{"formula": "tetragonal Pu2Rh2In intermetallic", "sg": "#127", "case": "(100) surface, 11.1 Å film", "xc": "r2SCAN meta-GGA", "mean density of states in a window of roughly ±0.2 eV centred on EF [states/eV per atom]": 1.212, "spin polarization around the Fermi energy [%]": 57.64, "maximum local spin moment [μB]": 4.899}
{"formula": "CoGe", "sg": "Pnma", "case": "(001) surface, 12.1 Å film", "xc": "HISS", "mean density of states in a window of roughly ±0.2 eV centred on EF [states/eV per atom]": 0.320}
{"formula": "PtCu2", "sg": "P-3m1", "case": "(11-20) surface, 4.0 Å film", "xc": "r²SCAN+SOC", "mean density of states in a window of roughly ±0.2 eV centred on EF [states/eV per atom]": 0.616}
{"formula": "tetragonal WPtNi intermetallic", "sg": "#107", "case": "(100) surface, 5.4 Å film", "xc": "r2SCAN meta-GGA", "mean density of states in a window of roughly ±0.2 eV centred on EF [states/eV per atom]": 1.030}
{"formula": "trigonal hafnium titanium nitride (HfTiN)", "sg": "#156", "xc": "r2SCAN meta-GGA", "mean density of states in a window of roughly ±0.2 eV centred on EF [states/eV per atom]": 0.835, "average Fermi velocity [10⁵ m/s]": 2.629}
{"formula": "Mg8LaSb6", "sg": "R-3", "case": "(10-11) surface, 13.3 Å film", "xc": "r2SCAN meta-GGA", "mean density of states in a window of roughly ±0.2 eV centred on EF [states/eV per atom]": 0.343}
{"formula": "orthorhombic calcium zinc antimonide (CaZn2Sb2)", "sg": "#38", "case": "(010) surface, 12.9 Å film", "xc": "DFT (PBEsol)", "mean density of states in a window of roughly ±0.2 eV centred on EF [states/eV per atom]": 0.090}
{"formula": "HfPdNi", "sg": "I4mm", "case": "(110) surface, 9.3 Å film", "xc": "DFT-LDA", "mean density of states in a window of roughly ±0.2 eV centred on EF [states/eV per atom]": 0.674}
{"formula": "tetragonal yttrium vanadium germanide (YVGe)", "sg": "#129", "xc": "DFT (PBEsol)", "mean density of states in a window of roughly ±0.2 eV centred on EF [states/eV per atom]": 0.731, "spin polarization around the Fermi energy [%]": 19.53, "VRH shear modulus G [GPa]": 50.35, "VRH-averaged elastic modulus E [GPa]": 130.0, "elastic constant C11 [GPa]": 139.7, "elastic constant C12 [GPa]": 111.7}
{"formula": "omega-phase titanium", "case": "(10-11) surface, 6.8 Å film", "xc": "SG4", "mean density of states in a window of roughly ±0.2 eV centred on EF [states/eV per atom]": 1.850}
{"formula": "tetragonal lanthanum osmium germanide (LaOsGe3)", "sg": "#107", "case": "(100) surface, 17.7 Å film", "xc": "rMS-RPBEl", "mean density of states in a window of roughly ±0.2 eV centred on EF [states/eV per atom]": 0.408}
{"formula": "orthorhombic zirconium nitride (Zr3N2)", "sg": "#71", "xc": "DFT (PBEsol)", "mean density of states in a window of roughly ±0.2 eV centred on EF [states/eV per atom]": 0.416, "VRH shear modulus G [GPa]": 115.1, "VRH-averaged elastic modulus E [GPa]": 288.3, "Poisson's ratio (Voigt–Reuss–Hill average)": 0.253, "longitudinal sound velocity vl (polycrystalline) [km/s]": 7.047, "vt (polycrystal) [km/s]": 4.054}
{"formula": "Cs4PtO4", "sg": "I4/m", "xc": "rVV10", "mean density of states in a window of roughly ±0.2 eV centred on EF [states/eV per atom]": 1.159}
{"formula": "SrAg3Ga", "sg": "I4mm", "xc": "optB88-vdW", "mean density of states in a window of roughly ±0.2 eV centred on EF [states/eV per atom]": 0.473}
{"formula": "tetragonal Co2PdNi intermetallic", "sg": "#119", "case": "(100) surface, 7.3 Å film", "xc": "BLYP", "mean density of states in a window of roughly ±0.2 eV centred on EF [states/eV per atom]": 1.263, "spin polarization around the Fermi energy [%]": -74.01, "maximum local spin moment [μB]": 1.946}
{"formula": "cubic LiMgPdSn intermetallic", "sg": "#216", "case": "(110) surface, 9.1 Å film", "xc": "r2SCAN meta-GGA", "mean density of states in a window of roughly ±0.2 eV centred on EF [states/eV per atom]": 0.317}
{"formula": "hexagonal YAuIn intermetallic", "sg": "#189", "case": "(10-10) surface, 19.8 Å film", "xc": "DFT-LDA", "mean density of states in a window of roughly ±0.2 eV centred on EF [states/eV per atom]": 0.606}
{"formula": "cubic TaMoNiAl intermetallic", "sg": "#216", "case": "(110) surface, 8.7 Å film", "xc": "r2SCAN meta-GGA", "mean density of states in a window of roughly ±0.2 eV centred on EF [states/eV per atom]": 0.679}
{"formula": "rhombohedral Sn2Si7C", "sg": "#160", "case": "(11-20) surface, 5.8 Å film", "xc": "DFT (PBEsol)", "mean density of states in a window of roughly ±0.2 eV centred on EF [states/eV per atom]": 0.315}
{"formula": "orthorhombic Hf2N (dihafnium nitride)", "sg": "#58", "case": "(010) surface, 10.9 Å film", "xc": "r2SCAN meta-GGA", "mean density of states in a window of roughly ±0.2 eV centred on EF [states/eV per atom]": 0.614}
{"formula": "cubic Co2GaAl intermetallic", "sg": "#225", "xc": "r2SCAN meta-GGA", "mean density of states in a window of roughly ±0.2 eV centred on EF [states/eV per atom]": 0.498, "average Fermi velocity [10⁵ m/s]": 2.858}
{"formula": "BaY3Ru", "case": "(001) film, about 13 Å thick (on the ordered crystal's own axes)", "xc": "HSE06 hybrid DFT", "mean density of states in a window of roughly ±0.2 eV centred on EF [states/eV per atom]": 0.806}
{"formula": "SrCaAu2Ga2", "sg": "P-3m1", "xc": "DFT (PBEsol)", "mean density of states in a window of roughly ±0.2 eV centred on EF [states/eV per atom]": 0.538}
{"formula": "tetragonal Pt5Pd3 intermetallic", "sg": "#123", "xc": "HSEsol", "mean density of states in a window of roughly ±0.2 eV centred on EF [states/eV per atom]": 1.275}
{"formula": "hexagonal yttrium copper phosphide (YCuP)", "sg": "#187", "case": "(11-20) surface, 7.8 Å film", "xc": "HSE06 hybrid DFT", "mean density of states in a window of roughly ±0.2 eV centred on EF [states/eV per atom]": 0.557}
{"formula": "CaMg2Cu2", "case": "(010) film, about 9 Å thick (on the ordered crystal's own axes), with Cd for the outermost Mg", "xc": "DFT (PBEsol)", "remark": "doubtful", "mean density of states in a window of roughly ±0.2 eV centred on EF [states/eV per atom]": 0.519}
{"formula": "tetragonal PtNi8 intermetallic", "sg": "#139", "case": "(101) surface, 12.8 Å film", "xc": "DFT (PBEsol)", "mean density of states in a window of roughly ±0.2 eV centred on EF [states/eV per atom]": 1.619, "spin polarization around the Fermi energy [%]": -77.33, "maximum local spin moment [μB]": 0.799}
{"formula": "hexagonal Mg3La3PdAu2 intermetallic", "sg": "#189", "xc": "r²SCAN+SOC", "mean density of states in a window of roughly ±0.2 eV centred on EF [states/eV per atom]": 0.800}
{"formula": "tetragonal NbPd intermetallic", "sg": "#123", "case": "(101) surface, 9.2 Å film", "xc": "SCAN+rVV10", "remark": "doubtful", "mean density of states in a window of roughly ±0.2 eV centred on EF [states/eV per atom]": 0.915}
{"formula": "rhombohedral BaAgZn2 intermetallic", "sg": "#166", "xc": "rev-vdW-DF2", "mean density of states in a window of roughly ±0.2 eV centred on EF [states/eV per atom]": 0.692, "average Fermi velocity [10⁵ m/s]": 5.054}
{"formula": "hexagonal Ta4SnC2P", "sg": "#187", "xc": "vdW-DF2", "mean density of states in a window of roughly ±0.2 eV centred on EF [states/eV per atom]": 0.393}
{"formula": "monoclinic HfTa6Mo2 intermetallic", "sg": "#12", "case": "(001) surface, 9.4 Å film", "xc": "r2SCAN meta-GGA", "mean density of states in a window of roughly ±0.2 eV centred on EF [states/eV per atom]": 0.858}